{"formula": "Ca3Sc2Ge3O12", "sg": "Ia-3d", "xc": "DFT (r2SCAN)", "⟨V_Bader⟩(Ca) [Å^3]": 11.5, "⟨V_Bader⟩(Sc) [Å^3]": 8.2, "⟨V_Bader⟩(Ge) [Å^3]": 7.9, "⟨V_Bader⟩(O) [Å^3]": 14.2}
{"formula": "PtSe2F", "sg": "P-1", "xc": "r2SCAN+rVV10", "⟨V_Bader⟩(Pt) [Å^3]": 18.8, "⟨V_Bader⟩(Se) [Å^3]": 21.5, "⟨V_Bader⟩(F) [Å^3]": 14.2}